Calculated properties

Within r²SCAN+rVV10, C$_7$H$_7$ClO$_4$ (P$\bar{1}$) is found to have a K/G of 2.19, a speed of sound (longitudinal) of 3.72 km/s, a sound velocity v$_T$ (shear mode) of 1.98 km/s, a mean sound velocity v$_m$ of 2.22 km/s, a Θ$_D$ of 308 K and a minimum lattice contribution to the thermal conductivity of 0.93 W/(m K). Within r2SCAN, MnAu$_7$ (Fm$\bar{3}$m) (remark: metallic, and in good metals electrons carry most of the heat) is found to have a K/G of 8.08, a speed of sound (longitudinal) of 3.13 km/s, a sound velocity v$_T$ (shear mode) of 1.02 km/s, a mean sound velocity v$_m$ of 1.16 km/s, a Θ$_D$ of 134 K and a minimum lattice contribution to the thermal conductivity of 0.43 W/(m K). palmierite-type strontium orthovanadate was studied in r2SCAN, where its K/G equals 2.35, its speed of sound (longitudinal) equals 5.65 km/s, its sound velocity v$_T$ (shear mode) equals 2.94 km/s, its mean sound velocity v$_m$ equals 3.29 km/s, its Θ$_D$ equals 406 K and its minimum lattice contribution to the thermal conductivity equals 1.1 W/(m K). CrSnS$_2$ (R$\bar{3}$m) was studied in r2SCAN (remark: metallic, and in good metals electrons carry most of the heat), where its K/G equals 2.43, its speed of sound (longitudinal) equals 4.74 km/s, its sound velocity v$_T$ (shear mode) equals 2.44 km/s, its mean sound velocity v$_m$ equals 2.73 km/s, its Θ$_D$ equals 296 K and its minimum lattice contribution to the thermal conductivity equals 0.71 W/(m K). Nb3Al2 (P4/mbm) was studied in r2SCAN (remark: metallic, and in good metals electrons carry most of the heat), where its K/G equals 1.59, its speed of sound (longitudinal) equals 6.87 km/s, its sound velocity v$_T$ (shear mode) equals 4.01 km/s, its mean sound velocity v$_m$ equals 4.45 km/s, its Θ$_D$ equals 514 K and its minimum lattice contribution to the thermal conductivity equals 1.2 W/(m K). C15 NbCo$_2$ was studied in r2SCAN (remark: metallic, and in good metals electrons carry most of the heat), where its K/G equals 2.40, its speed of sound (longitudinal) equals 6.04 km/s, its sound velocity v$_T$ (shear mode) equals 3.13 km/s, its mean sound velocity v$_m$ equals 3.50 km/s, its Θ$_D$ equals 443 K and its minimum lattice contribution to the thermal conductivity equals 1.2 W/(m K). Experimentally, it has a Debye temperature of 495 K (MgCu2 type, calorimetric, extrapolated to 0 K). Within r2SCAN, Tb$_3$Pd$_7$P$_4$ (C2/m) (remark: metallic, and in good metals electrons carry most of the heat) is found to have a K/G of 2.56, a speed of sound (longitudinal) of 4.78 km/s, a sound velocity v$_T$ (shear mode) of 2.42 km/s, a mean sound velocity v$_m$ of 2.72 km/s, a Θ$_D$ of 317 K and a minimum lattice contribution to the thermal conductivity of 0.82 W/(m K). Within r2SCAN, CaMg$_4$Si$_3$ (P4/mmm) (remark: metallic, and in good metals electrons carry most of the heat) is found to have a K/G of 1.45, a speed of sound (longitudinal) of 7.23 km/s, a sound velocity v$_T$ (shear mode) of 4.33 km/s, a mean sound velocity v$_m$ of 4.79 km/s, a Θ$_D$ of 514 K and a minimum lattice contribution to the thermal conductivity of 1.1 W/(m K). Within r2SCAN, Fe$_2$CrSi (Fm$\bar{3}$m) is found to have a K/G of 1.54, a speed of sound (longitudinal) of 8.05 km/s, a sound velocity v$_T$ (shear mode) of 4.75 km/s, a mean sound velocity v$_m$ of 5.26 km/s, a Θ$_D$ of 710 K and a minimum lattice contribution to the thermal conductivity of 2.0 W/(m K). Sc3ZnO (C2/m) was studied in r2SCAN (remark: metallic, and in good metals electrons carry most of the heat), where its K/G equals 1.58, its speed of sound (longitudinal) equals 6.15 km/s, its sound velocity v$_T$ (shear mode) equals 3.60 km/s, its mean sound velocity v$_m$ equals 3.99 km/s, its Θ$_D$ equals 455 K and its minimum lattice contribution to the thermal conductivity equals 1.1 W/(m K). Within r2SCAN, inverse Heusler Mn$_2$CoSi (remark: metallic, and in good metals electrons carry most of the heat) is found to have a K/G of 1.43, a speed of sound (longitudinal) of 6.66 km/s, a sound velocity v$_T$ (shear mode) of 4.00 km/s, a mean sound velocity v$_m$ of 4.43 km/s, a Θ$_D$ of 589 K and a minimum lattice contribution to the thermal conductivity of 1.6 W/(m K). Sc4Pd2ZnGa (R-3m) was studied in r2SCAN (remark: metallic, and in good metals electrons carry most of the heat), where its K/G equals 2.56, its speed of sound (longitudinal) equals 5.08 km/s, its sound velocity v$_T$ (shear mode) equals 2.58 km/s, its mean sound velocity v$_m$ equals 2.89 km/s, its Θ$_D$ equals 326 K and its minimum lattice contribution to the thermal conductivity equals 0.82 W/(m K). Y$_2$NiRhAl$_4$ (Amm2) was studied in r2SCAN (remark: metallic, and in good metals electrons carry most of the heat), where its K/G equals 1.82, its speed of sound (longitudinal) equals 5.75 km/s, its sound velocity v$_T$ (shear mode) equals 3.24 km/s, its mean sound velocity v$_m$ equals 3.60 km/s, its Θ$_D$ equals 407 K and its minimum lattice contribution to the thermal conductivity equals 0.98 W/(m K). Within r2SCAN, NbCo$_2$Zn (P4/mmm) (remark: metallic, and in good metals electrons carry most of the heat) is found to have a K/G of 2.14, a speed of sound (longitudinal) of 5.59 km/s, a sound velocity v$_T$ (shear mode) of 3.00 km/s, a mean sound velocity v$_m$ of 3.35 km/s, a Θ$_D$ of 422 K and a minimum lattice contribution to the thermal conductivity of 1.2 W/(m K). MgNbMn4 (F-43m) was studied in r2SCAN (remark: metallic, and in good metals electrons carry most of the heat), where its K/G equals 0.85, its speed of sound (longitudinal) equals 5.00 km/s, its sound velocity v$_T$ (shear mode) equals 3.38 km/s, its mean sound velocity v$_m$ equals 3.69 km/s, its Θ$_D$ equals 450 K and its minimum lattice contribution to the thermal conductivity equals 1.1 W/(m K). Ho$_2$MgSe$_4$ spinel was studied in r²SCAN+rVV10, where its K/G equals 2.80, its speed of sound (longitudinal) equals 3.90 km/s, its sound velocity v$_T$ (shear mode) equals 1.92 km/s, its mean sound velocity v$_m$ equals 2.15 km/s, its Θ$_D$ equals 213 K and its minimum lattice contribution to the thermal conductivity equals 0.47 W/(m K).